First-principles data

amorphous InGaZnO4, O atom (bonded to 2 In, 1 Ga and 1 Zn; 3.59 Å from the defect) at interstitial H (charge -1; as H on metal; nearest metals In at 1.8 Å, In at 1.9 Å, Ga at 3.1 Å, Ga at 3.2 Å and Zn at 3.4 Å) / DFT-r2SCAN (remark: such values missed their lab check; a learned potential made the glass; usually not the lowest form at this charge; includes a lasting rearrangement of the glass; the sign means little, as η is near 1) / ¹⁷O quadrupolar coupling constant C_Q -1.35 MHz / asymmetry ηQ of the quadrupole coupling tensor 0.96